{"compound": "low quartz (SiO2)", "system": "B–B complex (B_Si–B_Si), charge -1, C1 symmetry, local vibrational mode: the 3rd highest of 3, shared by the defect's B and B, in a phonon gap", "method": "r2SCAN meta-GGA", "remark": "its lab check passed, but had no case like this; may lie within the host's longitudinal optical band", "harmonic vibrational wavenumber [cm⁻¹]": 884, "harmonic frequency with both ¹¹B atoms of the defect replaced by ¹⁰B [cm⁻¹]": 905}
{"compound": "(2×1) Si(001) with H termination everywhere else", "system": "band of the bend of SiH bonded to Ge and two Si (2 modes per cell) at the reacting site after the step Si2H6(g) → Si2H5* + H* (at the two atoms of one dimer (bare Si and bare Ge)), computational cell 2.4 nm² in area", "method": "rev-vdW-DF2", "remark": "the product may have lower forms", "intensity-weighted centroid of the harmonic frequencies [cm⁻¹]": 593}